Simulation summary

formula & space group & functional & volume [Å³ per atom] \\
\hline
NbO₆Sr₂Ti & P4/mmm & PET-OMat-S (machine-learned potential) & 13.0 \\